{"formula": "HfPtZn", "sg": "P-62m, No. 189", "xc": "PBEsol", "heat of formation [eV/atom]": -0.8}
{"formula": "SnGe6Si", "sg": "Pm, No. 6", "case": "substitutional As impurity at the Sn site, on 1 of 4 sublattice sites", "xc": "SG4", "calculated energy separation between the highest filled and lowest empty states [eV]": 0.000}
{"formula": "CdZn2Se3", "case": "sheet", "xc": "r2SCAN", "CBM depth below vacuum [eV]": 3.8}
{"formula": "(101)-oriented Nb2Ir2In surface", "sg": "P4/mbm, No. 127", "case": "9.6 Å thick film", "xc": "MGGAC", "work function Φ [eV]": 4.1}